Calculated properties

When monolayer SnSiSSe in the SnS structure (Si, Se above, Sn, S below) (high-symmetry nonpolar form, relaxed lattice) is calculated with LDA (remark: not checked against measurements), the energy referenced to the polar state is 36.80 meV per 4-atom cell.
We ran r2SCAN+rVV10 on monolayer PbSnSSe in the SnS structure (Sn, S above, Pb, Se below) (paraelectric phase, on the ferroelectric lattice) (remark: not checked against measurements) and found that its energy referenced to the polar state is 105.54 meV per 4-atom cell.
We ran PBEsol on a monolayer of GeTe isostructural with SnS (high-symmetry nonpolar form, relaxed lattice) (remark: not checked against measurements; the gap closes, so it's sensitive to the k-mesh) and found that its energy referenced to the polar state is 8.58 meV per 4-atom cell.
When 2D SnGeSe2 (SnS prototype), top Ge+Se, bottom Sn+Se (zigzag-direction polar variant, lattice of the polar phase) is calculated with r2SCAN+rVV10 (remark: not checked against measurements), the energy referenced to the polar state is 296.44 meV per 4-atom cell.
We ran r2SCAN+rVV10 on SnS-type Pb2SeTe monolayer, PbSe side up and PbTe side down (lowest form kept from a search in a 2×2 cell, on the polar form's lattice, space group Cmm2) (remark: not checked against measurements; only roughly relaxed, and may have returned to the polar or another known form) and found that its energy referenced to the polar state is 5.00 meV per 4-atom cell, its unsigned electrostatic potential step across it is 0.13 V and its thickness from atomic positions (z_max − z_min) is 3.06 angstrom.